Computed values

Crystal  Symmetry  Case  Functional  Formation energy [eV per atom]
Bi2O9Si3  P6_3/m  -  MACE-MPA-0+D3(BJ) (machine-learned potential)  -2.5
O6Sr2TiZr  P4/mmm  -  DFT-PBE  -3.2
Al4CuRu  Cmmm  -  DFT-r2SCAN  -0.4
ScZrGa2  Pmmm  -  MACE-MPA-0 (machine-learned potential)  -0.6
Cu4In3GaO8  P-3m1  -  DFT-PBEsol  -1.2
defect chalcopyrite cadmium indium selenide  -  -  DFT-PBE  -0.6
MoW  Imma  C2/m before relaxation  DFT-PBEsol  0.0
InMn4Nd7Si12  P4/m  -  DFT-PBE  -0.5